formula	space group	case	functional	remark	result
AlB2-type yttrium diboride	-	Sb_Y defect, 1 of 18 replaced	HSEsol	-	mean density of states in a window of roughly ±0.4 eV centred on EF 0.216 states/eV per atom
Al2W3NbN6	R3	C_N defect (site 3 of 4), 16.7% C substitution	r2SCAN meta-GGA	-	mean density of states in a window of roughly ±0.4 eV centred on EF 0.342 states/eV per atom
TaSc4P5	Immm	-	vdW-DF2	-	mean density of states in a window of roughly ±0.4 eV centred on EF 0.334 states/eV per atom
CaPd4Ge2	P42/mnm	-	optB88-vdW	-	mean density of states in a window of roughly ±0.4 eV centred on EF 0.455 states/eV per atom
CoPtO2	R-3m	Te_Co defect, 1 of 7 replaced	r2SCAN+rVV10	-	mean density of states in a window of roughly ±0.4 eV centred on EF 0.415 states/eV per atom
Ir4MgSr2Sb3	P-4m2	-	DFT-LDA	-	mean density of states in a window of roughly ±0.4 eV centred on EF 0.532 states/eV per atom
Nb2ZrCN2	P-3m1	Pb_Zr defect, 1 of 4 replaced	r2SCAN+rVV10	-	mean density of states in a window of roughly ±0.4 eV centred on EF 0.334 states/eV per atom
PtLaAs	P63/mmc	-	r2SCAN+rVV10	-	mean density of states in a window of roughly ±0.4 eV centred on EF 0.306 states/eV per atom
Co5Si3	P63/mcm	neutral V_Co defect (15-fold site), calculated in a cell of 32 atoms	DFT (PBEsol)	-	mean density of states in a window of roughly ±0.4 eV centred on EF 0.902 states/eV per atom; near-EF spin polarization -37.20 %; M_tot per cell 9.289 μ_B; max. atomic spin moment ms 0.798 μ_B
Cu4CsS3	P4/mmm	Ni_Cu defect, 1 of 16 replaced	HSEsol	-	mean density of states in a window of roughly ±0.4 eV centred on EF 0.287 states/eV per atom; near-EF spin polarization 14.09 %; M_tot per cell 0.805 μ_B; max. atomic spin moment ms 1.377 μ_B
romarchite (tin monoxide)	-	Ag_Sn defect, 1 of 16 replaced	HSE06 hybrid DFT	-	mean density of states in a window of roughly ±0.4 eV centred on EF 0.085 states/eV per atom
CoIrTiSi	F-43m	-	DFT (PBEsol)	not the ground state	mean density of states in a window of roughly ±0.4 eV centred on EF 0.481 states/eV per atom; near-EF spin polarization -10.88 %; max. atomic spin moment ms 1.457 μ_B
Bi2O2Te (bismuth oxytelluride)	I4/mmm	-	mBEEF	-	mean density of states in a window of roughly ±0.4 eV centred on EF 0.052 states/eV per atom
FeBiO4	I41md	-	r2SCAN+rVV10	-	mean density of states in a window of roughly ±0.4 eV centred on EF 0.161 states/eV per atom; near-EF spin polarization 61.83 %; max. atomic spin moment ms 4.047 μ_B
Ni5Pd2Fe2	C2/m	-	r2SCAN meta-GGA	-	mean density of states in a window of roughly ±0.4 eV centred on EF 0.736 states/eV per atom; near-EF spin polarization -64.16 %; Hill shear modulus 79.34 GPa; Young's modulus (Voigt–Reuss–Hill average) 209.9 GPa; max. atomic spin moment ms 3.234 μ_B; Poisson's ratio from the Hill-averaged bulk and shear moduli 0.323
Ti2ZrTe6	P-31m	-	LDA (VWN)	-	mean density of states in a window of roughly ±0.4 eV centred on EF 0.537 states/eV per atom
BiIn3Cu4	Pmm2	-	DFT-LDA	-	mean density of states in a window of roughly ±0.4 eV centred on EF 0.386 states/eV per atom
Ir2BaBP	I4mm	neutral V_P defect, calculated in a cell of 25 atoms	DFT (PBEsol)	-	mean density of states in a window of roughly ±0.4 eV centred on EF 0.390 states/eV per atom
WHfN	P3m1	neutral V_Hf defect, calculated in a cell of 27 atoms	r2SCAN meta-GGA	-	mean density of states in a window of roughly ±0.4 eV centred on EF 0.402 states/eV per atom
La6CO5	C2/m	neutral La vacancy (site 2 of 2), 36-atom cell	optB88-vdW	-	mean density of states in a window of roughly ±0.4 eV centred on EF 0.345 states/eV per atom
Sn2Si4CGe5	R3	-	HSEsol	-	mean density of states in a window of roughly ±0.4 eV centred on EF 0.049 states/eV per atom
Ga11In4GeP4Sb12	Cm	-	DFT (PBEsol)	-	mean density of states in a window of roughly ±0.4 eV centred on EF 0.127 states/eV per atom
SnPt6Nb	P4/mmm	neutral Pt_Sn defect, calculated in a cell of 32 atoms	HSE06 hybrid DFT	-	mean density of states in a window of roughly ±0.4 eV centred on EF 0.325 states/eV per atom
FeCu3Se4	P-43m	-	r2SCAN meta-GGA	-	mean density of states in a window of roughly ±0.4 eV centred on EF 0.448 states/eV per atom; near-EF spin polarization 68.74 %; max. atomic spin moment ms 3.147 μ_B
Sn8PtNi7	P-3m1	-	DFT (PBEsol)	-	mean density of states in a window of roughly ±0.4 eV centred on EF 0.458 states/eV per atom; highest zone-center phonon frequency of the computed cell 269.4 1/cm; energy of mixing ΔE_mix (reference states: PtSn and NiSn, both in space group P63/mmc) 0.989 meV per atom
Zr3HfCN3	P4mm	neutral Zr_Hf defect, calculated in a cell of 32 atoms	HISS	-	mean density of states in a window of roughly ±0.4 eV centred on EF 0.236 states/eV per atom
MgCu8In3	Cm	Ge substituting for In (next to 12 Cu, 1 In and 3 Mg), 1 in 9	DFT (PBEsol)	-	mean density of states in a window of roughly ±0.4 eV centred on EF 0.329 states/eV per atom
Ru3Nb2Y	P4/mmm	-	r2SCAN+D3(BJ)	-	mean density of states in a window of roughly ±0.4 eV centred on EF 0.762 states/eV per atom
Hf5Sn3	P63/mcm	neutral B interstitial, 32-atom cell	HSE06 hybrid DFT	-	mean density of states in a window of roughly ±0.4 eV centred on EF 0.416 states/eV per atom
Sn3Mg4Ba2Sb	P-4m2	Si_Sb defect, 1 of 4 replaced	DFT (PBEsol)	doubtful	mean density of states in a window of roughly ±0.4 eV centred on EF 0.254 states/eV per atom
Ga4PdPt3Ba2	C222	Ge_Ga defect (site 3 of 3), 1 of 12 replaced	N12	-	mean density of states in a window of roughly ±0.4 eV centred on EF 0.545 states/eV per atom
NiCo2Fe5	Pm	neutral V_Co defect (8-fold site), calculated in a cell of 32 atoms	v2-sregTM	-	mean density of states in a window of roughly ±0.4 eV centred on EF 0.767 states/eV per atom; near-EF spin polarization -54.11 %; M_tot per cell 68.26 μ_B; max. atomic spin moment ms 2.735 μ_B